First-principles data

MnSO4 (Cmcm, No. 63) by GGA-PBEsol => ΔEf -1.5 eV atom⁻¹; vs lab value: formation enthalpy -1065.2 kJ/mol (orthorhombic)
Hf3Te2Se4 (Pm, No. 6) by GAM (remark: doubtful: it includes the strain energy of another functional's geometry) => ΔEf -0.7 eV atom⁻¹
FrRbK2BrCl3 (Pm, No. 6) by HSE => ΔEf -2.0 eV atom⁻¹
Cs2CuNbS4 (Fddd, No. 70) by GGA-PBEsol => ΔEf -1.1 eV atom⁻¹
Ti3Rh6FeCo2 (C2/m, No. 12) by PET-OMat-S (machine-learned potential) (remark: not the ground state) => ΔEf -0.5 eV atom⁻¹
IrRu3Cu2 (P-3m1) by HSE => ΔEf 0.2 eV atom⁻¹
Au4Ag (I4/m) by r2SCAN+SOC (remark: doubtful: it includes the strain energy of another functional's geometry) => ΔEf 0.0 eV atom⁻¹
BaAg2InSn (Imm2) by PET-MAD-S 1.6 (machine-learned potential) => ΔEf -0.4 eV atom⁻¹